- TaNb3PN3 in Pm, monoclinic, neutral H at an interstitial site, calculated in a cell of 32 atoms: r²SCAN maximum host-atom displacement Δr_max 0.049 Å
- Sc2YInO6 in R3, rhombohedral, neutral Sc interstitial, calculated in a cell of 40 atoms: PBEsol maximum host-atom displacement Δr_max 1.760 Å
- wurtzite aluminum arsenide in P63mc, hexagonal, neutral Cu at an interstitial site, calculated in a cell of 36 atoms: PBEsol maximum host-atom displacement Δr_max 0.073 Å
- Tl2WCl6 in Fm-3m, cubic, neutral H at an interstitial site, calculated in a cell of 36 atoms: PBE maximum host-atom displacement Δr_max 0.029 Å